Calculated properties

Compound	Space group	Case	Theory	Resistivity times mean free path, ρλ (in the basal plane) [10⁻¹⁶ Ω m²]	Resistivity times mean free path, ρλ (along c) [10⁻¹⁶ Ω m²]
α-scandium	-	-	r2SCAN	15.04	5.122
rhombohedral Ba₂N (dibarium nitride)	R-3m	pressurized to 2 GPa	PBEsol	19.22	49.02